| crystal | case | functional | remark | result |
|---|---|---|---|---|
| the aqueous cleavage of the Si-N bond of Si(NHSiH3)2(NH2)-NHSiH3 (a cluster model of silicon nitride) by two HF | 3 further explicit waters, etchant at 1 mol/L, its parts already together, associative path | ωB97M-V/SMD//B3LYP-D4 | this method missed its lab check | electronic energy of the reactant complex relative to the separated reactants -78.1 kJ/mol; electronic energy of the first transition state relative to the separated reactants (Si-F forms and H transfer) -62.6 kJ/mol; electronic energy of the first intermediate relative to the separated reactants (adduct) -121.5 kJ/mol; electronic energy of the second transition state relative to the separated reactants (2 H transfers) -102.6 kJ/mol; electronic energy of the second intermediate relative to the separated reactants (adduct) -133.8 kJ/mol; electronic energy of the third transition state relative to the separated reactants (Si-N breaks) -91.9 kJ/mol |
| Si-Si scission by HF2⁻(aq) (Si model cluster: SiH2(SiH3)-SiH3) | no additional explicit H2O molecules, 1 mol/L etchant, associative route | ωB97M-V/SMD//B3LYP-D4 | this method missed its lab check; with so few waters the separated reactants lie too high, so the etchant seems too reactive | electronic energy of the reactant complex relative to the separated reactants -14.2 kJ/mol; electronic energy of the first transition state relative to the separated reactants (Si-F forms) 35.6 kJ/mol; electronic energy of the first intermediate relative to the separated reactants (adduct) 13.3 kJ/mol; electronic energy of the second transition state relative to the separated reactants (Si-Si breaks) 36.5 kJ/mol; electronic energy of the second intermediate relative to the separated reactants (with the bond broken and a new group on the center) 35.5 kJ/mol; electronic energy of the third transition state relative to the separated reactants (H transfer) 42.7 kJ/mol |
| Si-N bond-breaking reaction in wet etching of silicon nitride (modeled as a Si(OH)3-NHSi(OH)3 cluster) by aqueous OH⁻ with N(CH3)4⁺ | 3 more waters included explicitly, 1 mol dm⁻³ etchant with its components already associated, proceeds associatively | ωB97M-V/SMD//B3LYP-D4 | this method missed its lab check | electronic energy of the reactant complex relative to the separated reactants -107.2 kJ/mol; electronic energy of the first transition state relative to the separated reactants (Si-O forms and H transfer) -66.9 kJ/mol; electronic energy of the first intermediate relative to the separated reactants (adduct) -95.9 kJ/mol; electronic energy of the second transition state relative to the separated reactants (H transfer) -57.2 kJ/mol; electronic energy of the second intermediate relative to the separated reactants (adduct) -110.6 kJ/mol; electronic energy of the third transition state relative to the separated reactants (Si-N breaks) -102.2 kJ/mol |
| Si–N bond cleavage by aqueous OH⁻ in the silicon nitride cluster model SiF3-NHSiH3 | microsolvated with 1 extra H2O, 1 mol·L⁻¹ etchant, associative (via adduct) | ωB97M-V/SMD//B3LYP-D4 | this method missed its lab check; with so few waters the separated reactants lie too high, so the etchant seems too reactive | electronic energy of the reactant complex relative to the separated reactants -69.3 kJ/mol; electronic energy of the first transition state relative to the separated reactants (Si-O forms and 2 H transfers) -32.4 kJ/mol; electronic energy of the intermediate relative to the separated reactants (adduct) -163.5 kJ/mol; electronic energy of the second transition state relative to the separated reactants (Si-N breaks and 2 H transfers) -86.8 kJ/mol; electronic energy of the product complex relative to the separated reactants -185.0 kJ/mol |
| breaking of the Al-N bond in a cluster model of AlN, Al(OH)2(H2O)-NH2, on reaction with HCl in the aqueous phase | with 3 extra waters treated explicitly, 1 mol L⁻¹ preassembled etchant, metal first coordinates the incoming group | ωB97M-V/SMD//B3LYP-D4 | this method missed its lab check; includes the metal's uptake of water; the metal may hold too few waters | electronic energy of the reactant complex relative to the separated reactants -90.3 kJ/mol; electronic energy of the first transition state relative to the separated reactants (Al-Cl forms and H transfer) -53.6 kJ/mol; electronic energy of the intermediate relative to the separated reactants (with the bond whole and a new group other than water on the metal) -80.9 kJ/mol; electronic energy of the second transition state relative to the separated reactants (Al-N breaks) -33.2 kJ/mol; electronic energy of the product complex relative to the separated reactants -91.5 kJ/mol |
| antimony-doped silicon cluster model Si(OH)3–SbH2 undergoing Si–Sb bond cleavage by OH⁻ (aq) | associative attack at 1 molar etchant, with 3 more water molecules included explicitly | ωB97M-V/SMD//B3LYP-D4 | this method missed its lab check | electronic energy of the reactant complex relative to the separated reactants -88.4 kJ/mol; electronic energy of the first transition state relative to the separated reactants (Si-O forms) -40.7 kJ/mol; electronic energy of the first intermediate relative to the separated reactants (adduct) -86.3 kJ/mol; electronic energy of the second transition state relative to the separated reactants (Si-Sb breaks) -79.4 kJ/mol; electronic energy of the second intermediate relative to the separated reactants (with the bond broken and a new group on the center) -144.4 kJ/mol; electronic energy of the third transition state relative to the separated reactants (H transfer) -92.4 kJ/mol |
| the aqueous cleavage of the Ga-As bond of Ga(OH)2(H2O)-AsH2 (a cluster model of GaAs) by HF | 6 further explicit waters, etchant at 1 mol/L, a path on which the metal first binds the new group | ωB97M-V/SMD//B3LYP-D4 | this method missed its lab check; includes the metal's uptake of water; the metal may hold too few waters | electronic energy of the reactant complex relative to the separated reactants -99.2 kJ/mol; electronic energy of the first transition state relative to the separated reactants (Ga-F forms) -73.2 kJ/mol; electronic energy of the first intermediate relative to the separated reactants (with the bond whole and a new group other than water on the metal) -110.3 kJ/mol; electronic energy of the second transition state relative to the separated reactants (2 H transfers) -23.6 kJ/mol; electronic energy of the second intermediate relative to the separated reactants (with the bond whole and a new group other than water on the metal) -76.3 kJ/mol; electronic energy of the third transition state relative to the separated reactants (Ga-As breaks) -76.4 kJ/mol |
| scission of the silicon–oxygen bond of Si(OH)3-OB(OH)2, a cluster model of borosilicate glass, by HF2⁻ accompanied by NH4⁺ in water | 3 more waters included explicitly, 1 mol dm⁻³ etchant with its components already associated, proceeds associatively | ωB97M-V/SMD//B3LYP-D4 | this method missed its lab check | electronic energy of the reactant complex relative to the separated reactants -56.2 kJ/mol; electronic energy of the first transition state relative to the separated reactants (Si-F forms) -33.1 kJ/mol; electronic energy of the first intermediate relative to the separated reactants (adduct) -60.4 kJ/mol; electronic energy of the second transition state relative to the separated reactants (2 H transfers) -35.1 kJ/mol; electronic energy of the second intermediate relative to the separated reactants (adduct) -54.1 kJ/mol; electronic energy of the third transition state relative to the separated reactants (Si-O breaks) -54.4 kJ/mol |